hybrid DFT (HSE06) gives SrNiCu$_2$(11$\bar{2}$0) surface (space group R3m, rhombohedral) (thickness t = 4.1 Å) a calculated VBM–CBM gap of 0.00 eV.

r²SCAN+D3(BJ)-ATM predicts that MgCdZn$_2$Se$_4$ (space group Cm, monoclinic) has an orientationally averaged effective hole mass (harmonic average) of 0.351 m_0.

hybrid DFT (HSE06) predicts that TiTa$_2$Nb$_2$(110) surface (space group C2/m, monoclinic) (thickness t = 8.7 Å) has a calculated VBM–CBM gap of 0.00 eV.

DFT-PBEsol predicts that magnesium substituting for silver (MgAg) (next to 6 Ag and 6 Pd) in Pd$_4$Ag$_5$ (space group I4/mmm, tetragonal) (substitution level 1/15) (remark: doubtful) has a substitutional energy of -1.53 eV.

DFT (r2SCAN) predicts that arsenic substituting for germanium (AsGe) (site 1 of 2) in ordered Ge$_{0.375}$Si$_{0.625}$ (space group I$\bar{4}$2m, tetragonal) (substitution level 1/24) has a unit-cell parameter a of 5.526 angstrom, a length of lattice vector c of 10.99 angstrom, a mean distance between the dopant and its 4 nearest neighbours of 2.440 angstrom and a ΔV$_{atom}$/V$_{atom}$ of -0.163 %.

PET-OMat-S (machine-learned potential) predicts that Y$_3$Al(111) surface (space group Pm$\bar{3}$m, cubic) (thickness t = 10.9 Å) has a surface energy σ of 0.92 J m⁻².

hybrid DFT (HSE06) predicts that LaFeSi$_3$(100) surface (space group I4mm, tetragonal) (thickness t = 8.3 Å) has a calculated VBM–CBM gap of 0.00 eV.

r²SCAN+D3(BJ) predicts that arsenic substituting for sulfur (AsS) in 1T-tin(IV) sulfide (substitution level 1/18) has a substitutional energy of 2.31 eV.

DFT-PBEsol predicts that TiV$_{14}$W$_{12}$ (space group I4/mmm, tetragonal) has a N(E) within ~0.4 eV of E$_F$ of 1.038 states/eV per atom.

DFT (r2SCAN) gives a neutral nickel vacancy (VNi) (site 3 of 3) in CoPt$_6$Ni$_5$ (space group P4/mmm, tetragonal) (vs. pure elements, 48 atoms/cell) (remark: doubtful) a defect formation enthalpy ΔH$_f$ of 1.07 eV.

PBEsol+DMFT predicts that CoAg$_3$Al$_3$ (space group R3m, rhombohedral) has a maximum long-time d-shell magnetic moment in the paramagnetic phase of 0.589 μ_B, a largest instantaneous d-electron local moment of 1.493 μ_B and a QP mass enhancement of 1.675.

DFT-PBEsol predicts that Ti$_4$Hf$_2$Ir$_4$Co$_2$Al$_3$Ga (space group Fmm2, orthorhombic) has an E$_f$ of -0.64 eV atom⁻¹.

DFT-PBEsol predicts that the (11-20) surface of Y2CF2 (space group P-3m1) (7.3 Å film) has a surface energy σ of 1.49 J m⁻².

DFT-PBEsol predicts that Fe$_4$Co(010) surface (space group Fmmm, orthorhombic) (thickness t = 7.9 Å) has a workfunction of 4.98 eV.

DFT (r2SCAN) gives SrRhAs (space group P63/mmc) a N(E) within ~0.4 eV of E$_F$ of 0.763 states/eV per atom.

MACE-MPA-0 (machine-learned potential) gives the (001) surface of Sc2As (space group P4/nmm) (22.3 Å film) a surface energy σ of 1.08 J m⁻².

vdW-DF gives the (110) surface of AuSn4Sb2 (space group C2/m) (7.9 Å film) a workfunction of 4.41 eV.

PET-OMat-S (machine-learned potential) predicts that Zn$_2$In$_3$ (space group P4/mbm, tetragonal) has a K$_0$ of 35 GPa.

DFT (r2SCAN) gives Fe$_8$N (space group I4/mmm, tetragonal) a net magnetic moment μ of 2.34 μB per atom. As measured, Fe8N (I4/mmm) has a saturation moment per atom of 2.49 μB (α″, at unit-cell volume 205.8 A3).

DFT (r2SCAN) predicts that orthorhombic MoTaHf2Ge2 (space group #26) has a V/N of 17.5 A^3/atom.

DFT (r2SCAN) gives a neutral boron-on-rhodium antisite (BRh) (site 3 of 4) in Rh$_4$Cu$_2$B$_3$ (space group Amm2, orthorhombic) (vs. pure elements, 36 atoms/cell) a defect formation enthalpy ΔH$_f$ of 3.78 eV.

DFT (r2SCAN) gives the (100) surface of Sc6BiSe3 (space group P21/m) (10.0 Å film) a workfunction of 3.01 eV.

r²SCAN+rVV10 gives Al substituting for Co in La3CoBi (space group R-3m) (1 in 7) a substitutional energy of 2.07 eV.

DFT-PBEsol predicts that FeCo$_9$ (space group P$\bar{6}$m2, hexagonal) has a N(E) within ~0.4 eV of E$_F$ of 1.133 states/eV per atom, a spin polarization around the Fermi energy of -31.24 %, a Voigt–Reuss–Hill shear modulus of 102.8 GPa, a VRH Young's modulus of 268.5 GPa, an elastic constant C$_{11}$ of 385.5 GPa and an elastic constant C$_{12}$ of 193.8 GPa.